| Crystal | Symmetry | System | Method | Remark | Result |
|---|---|---|---|---|---|
| Fe3CoNi2 | #156 | - | PET-OMat-S (machine-learned potential) | - | isotropic shear modulus μ (Hill approximation) 96.95 GPa; E_VRH 191.8 GPa; single-crystal elastic constant C11 201.8 GPa; single-crystal elastic constant C12 4.57 GPa; single-crystal elastic constant C13 -21.23 GPa; single-crystal elastic constant C33 235.2 GPa |
| Al3PSb2 | #44 | on the lattice of Ga3PSb2 | DFT-LDA | - | isotropic shear modulus μ (Hill approximation) 37.11 GPa; E_VRH 94.62 GPa; Poisson's ratio (Hill) 0.275; longitudinal sound speed in the polycrystalline material 5.491 km s⁻¹; isotropic aggregate VS 3.059 km s⁻¹ |
| ordered HgS0.5Se0.5 | #115 | - | PET-OMat-S+D3(BJ) (machine-learned potential) | - | isotropic shear modulus μ (Hill approximation) 15.66 GPa; E_VRH 42.68 GPa; single-crystal elastic constant C11 80.19 GPa; single-crystal elastic constant C12 30.00 GPa; single-crystal elastic constant C13 45.92 GPa; single-crystal elastic constant C33 62.90 GPa |
| Co3Pt2Si10 | #12 | - | MACE-MPA-0 (machine-learned potential) | - | isotropic shear modulus μ (Hill approximation) 46.61 GPa; E_VRH 128.1 GPa; single-crystal elastic constant C11 233.0 GPa; single-crystal elastic constant C12 126.8 GPa; single-crystal elastic constant C13 139.1 GPa; single-crystal elastic constant C33 256.4 GPa |
| InGaNAs | #160 | - | SevenNet-0 (machine-learned potential) | - | isotropic shear modulus μ (Hill approximation) 8.29 GPa; E_VRH 23.91 GPa; single-crystal elastic constant C11 75.96 GPa; single-crystal elastic constant C12 74.31 GPa; single-crystal elastic constant C13 53.40 GPa; single-crystal elastic constant C33 113.8 GPa |
| Pt3Hg3Sn2 | #6 | - | PET-OMat-S (machine-learned potential) | - | isotropic shear modulus μ (Hill approximation) 16.62 GPa; E_VRH 46.54 GPa |
| GaTaCGe | R3m | - | PET-OMAD-S (machine-learned potential) | - | isotropic shear modulus μ (Hill approximation) 20.38 GPa; E_VRH 57.87 GPa; single-crystal elastic constant C11 140.2 GPa; single-crystal elastic constant C12 84.63 GPa; single-crystal elastic constant C13 115.5 GPa; single-crystal elastic constant C33 247.5 GPa |
| HfW3Mo2N6 | P-3m1 | - | MACE-MPA-0 (machine-learned potential) | - | isotropic shear modulus μ (Hill approximation) 181.6 GPa; E_VRH 470.1 GPa; single-crystal elastic constant C11 588.2 GPa; single-crystal elastic constant C12 284.1 GPa; single-crystal elastic constant C13 228.8 GPa; single-crystal elastic constant C33 782.7 GPa |
| ZnSnPBi | #24 | - | MACE-MPA-0+D3(BJ) (machine-learned potential) | doubtful: it relaxed to a cell whose proportions differ from the given one's by over 8% | isotropic shear modulus μ (Hill approximation) 10.51 GPa; E_VRH 29.71 GPa; Poisson's ratio (Hill) 0.413; longitudinal sound speed in the polycrystalline material 3.332 km s⁻¹; isotropic aggregate VS 1.281 km s⁻¹; Debye temperature (elastic) 143.3 K |
| ordered Sc0.5In0.5N | #74 | - | GGA-PBE | - | isotropic shear modulus μ (Hill approximation) 105.9 GPa; E_VRH 265.2 GPa; highest zone-center phonon frequency of the computed cell 569.1 cm⁻¹; ΔE relative to the R-3m configuration 16.76 meV per atom; Poisson's ratio (Hill) 0.252; longitudinal sound speed in the polycrystalline material 7.094 km s⁻¹ |
| cubic CsCaCl3 | - | - | MACE-MPA-0 (machine-learned potential) | - | isotropic shear modulus μ (Hill approximation) 12.24 GPa; E_VRH 31.24 GPa; single-crystal elastic constant C11 49.24 GPa; single-crystal elastic constant C12 10.31 GPa; single-crystal elastic constant C44 8.89 GPa; Poisson's ratio (Hill) 0.276 |
| Hg5Zn3S7Se | #156 | - | Stillinger-Weber (force field) | - | isotropic shear modulus μ (Hill approximation) 26.85 GPa; E_VRH 72.26 GPa; single-crystal elastic constant C11 115.7 GPa; single-crystal elastic constant C12 60.40 GPa; single-crystal elastic constant C13 56.91 GPa; single-crystal elastic constant C33 123.0 GPa |
| Al3Te4 | #227 | - | PET-MAD-S 1.6 (machine-learned potential) | - | isotropic shear modulus μ (Hill approximation) 23.22 GPa; E_VRH 60.84 GPa; single-crystal elastic constant C11 72.40 GPa; single-crystal elastic constant C12 43.96 GPa; single-crystal elastic constant C44 32.24 GPa; Poisson's ratio (Hill) 0.310 |
| ordered Sn0.2Ge0.8 | #160 | - | MACE-MPA-0 (machine-learned potential) | - | isotropic shear modulus μ (Hill approximation) 29.44 GPa; E_VRH 76.37 GPa; single-crystal elastic constant C11 104.8 GPa; single-crystal elastic constant C12 42.85 GPa; single-crystal elastic constant C13 38.16 GPa; single-crystal elastic constant C33 116.9 GPa |
| BAlP2 | P-4m2 | - | rVV10 | - | isotropic shear modulus μ (Hill approximation) 76.54 GPa; E_VRH 185.7 GPa; single-crystal elastic constant C11 215.1 GPa; single-crystal elastic constant C12 28.03 GPa; single-crystal elastic constant C13 66.10 GPa |
| NaLaHf2O6 | #123 | at 12 GPa | GGA-PBE | - | isotropic shear modulus μ (Hill approximation) 87.40 GPa; E_VRH 231.3 GPa; single-crystal elastic constant C12 95.62 GPa; single-crystal elastic constant C13 135.9 GPa; single-crystal elastic constant C44 55.35 GPa |
| ordered In0.25Ga0.75Te | #156 | - | PET-OMat-S+D3(BJ) (machine-learned potential) | - | isotropic shear modulus μ (Hill approximation) 16.72 GPa; E_VRH 41.73 GPa; single-crystal elastic constant C11 65.23 GPa; single-crystal elastic constant C12 21.46 GPa; single-crystal elastic constant C13 12.01 GPa; single-crystal elastic constant C33 38.49 GPa |
| LiZn3SbO6 | #167 | - | MACE-MPA-0 (machine-learned potential) | - | isotropic shear modulus μ (Hill approximation) 49.66 GPa; E_VRH 132.1 GPa; single-crystal elastic constant C11 220.4 GPa; single-crystal elastic constant C12 109.4 GPa; single-crystal elastic constant C13 83.43 GPa; single-crystal elastic constant C33 184.5 GPa |
| CaHfO2F2 | R3m | - | SevenNet-l3i5 (machine-learned potential) | - | isotropic shear modulus μ (Hill approximation) 58.36 GPa; E_VRH 151.4 GPa; single-crystal elastic constant C11 214.0 GPa; single-crystal elastic constant C12 105.0 GPa; single-crystal elastic constant C13 82.67 GPa; single-crystal elastic constant C33 168.2 GPa |
| Sc2InN3 | #71 | - | GGA-PBE | - | isotropic shear modulus μ (Hill approximation) 117.7 GPa; E_VRH 291.0 GPa |
| Au4VO4 | #121 | - | PET-OMat-S (machine-learned potential) | - | isotropic shear modulus μ (Hill approximation) 21.58 GPa; E_VRH 60.09 GPa; Poisson's ratio (Hill) 0.392; longitudinal sound speed in the polycrystalline material 3.399 km s⁻¹; isotropic aggregate VS 1.431 km s⁻¹; Debye temperature (elastic) 192.0 K |
| In6PAs5 | #156 | - | GGA-PBEsol | - | isotropic shear modulus μ (Hill approximation) 26.54 GPa; E_VRH 68.97 GPa; single-crystal elastic constant C11 98.29 GPa; single-crystal elastic constant C12 39.88 GPa; single-crystal elastic constant C13 33.54 GPa; single-crystal elastic constant C33 105.0 GPa |
| Ga6PAs2Sb3 | #6 | - | GGA-PBEsol | doubtful | isotropic shear modulus μ (Hill approximation) 34.51 GPa; E_VRH 86.89 GPa; Poisson's ratio (Hill) 0.259; hardness (Vickers, empirical estimate) 5.211 GPa; longitudinal sound speed in the polycrystalline material 4.466 km s⁻¹; isotropic aggregate VS 2.547 km s⁻¹ |
| ZrTi2VS8 | P2/m | - | SevenNet-0 (machine-learned potential) | - | isotropic shear modulus μ (Hill approximation) 36.61 GPa; E_VRH 88.91 GPa; Poisson's ratio (Hill) 0.214; longitudinal sound speed in the polycrystalline material 5.386 km s⁻¹; isotropic aggregate VS 3.248 km s⁻¹; Debye temperature (elastic) 395.8 K |
| Ga3AlP2Sb2 | Pmm2 | - | SevenNet-0 (machine-learned potential) | - | isotropic shear modulus μ (Hill approximation) 20.43 GPa; E_VRH 54.66 GPa |
| rhombohedral GeSe | - | - | GGA-PBE | - | isotropic shear modulus μ (Hill approximation) 24.30 GPa; E_VRH 59.33 GPa; single-crystal elastic constant C11 96.01 GPa; single-crystal elastic constant C12 24.01 GPa; single-crystal elastic constant C13 21.44 GPa |
| NbSiC2 | #186 | - | PET-MAD-S 1.6 (machine-learned potential) | - | isotropic shear modulus μ (Hill approximation) 80.17 GPa; E_VRH 211.7 GPa; single-crystal elastic constant C11 320.9 GPa; single-crystal elastic constant C12 76.17 GPa; single-crystal elastic constant C13 173.1 GPa; single-crystal elastic constant C33 298.5 GPa |
| TiNbW2Co8 | P3m1 | - | PET-OMat-S (machine-learned potential) | - | isotropic shear modulus μ (Hill approximation) 98.04 GPa; E_VRH 254.5 GPa; single-crystal elastic constant C11 374.6 GPa; single-crystal elastic constant C12 135.1 GPa; single-crystal elastic constant C13 129.3 GPa; single-crystal elastic constant C33 354.7 GPa |
| ordered Si0.5Ge0.5 | #51 | - | DFT-LDA | - | isotropic shear modulus μ (Hill approximation) 61.28 GPa; E_VRH 148.4 GPa; Poisson's ratio (Hill) 0.211; hardness (Vickers, empirical estimate) 9.253 GPa; longitudinal sound speed in the polycrystalline material 6.419 km s⁻¹ |
| L1₀-ordered AuAg | - | - | EAM (force field) | - | isotropic shear modulus μ (Hill approximation) 34.50 GPa; E_VRH 95.48 GPa; Poisson's ratio (Hill) 0.384; longitudinal sound speed in the polycrystalline material 3.481 km s⁻¹; isotropic aggregate VS 1.511 km s⁻¹; Debye temperature (elastic) 198.6 K |
| ordered CaCl1.5Br0.5 | #187 | - | GGA-PBE | - | isotropic shear modulus μ (Hill approximation) 7.02 GPa; E_VRH 19.21 GPa; single-crystal elastic constant C11 29.59 GPa; single-crystal elastic constant C12 26.04 GPa; single-crystal elastic constant C13 3.33 GPa |
| Ag2CuAl | #25 | - | PET-MAD-S 1.6 (machine-learned potential) | - | isotropic shear modulus μ (Hill approximation) 36.75 GPa; E_VRH 99.02 GPa; Poisson's ratio (Hill) 0.347; longitudinal sound speed in the polycrystalline material 4.319 km s⁻¹; isotropic aggregate VS 2.089 km s⁻¹; Debye temperature (elastic) 282.8 K |